Computed values

Formula  Space group  Case  Theory  net magnetization [μB/atom]
monoclinic LaYCo4Au4As4  No. 6  uniaxial [100] strain of +2%, laterally clamped  PBEsol  0.11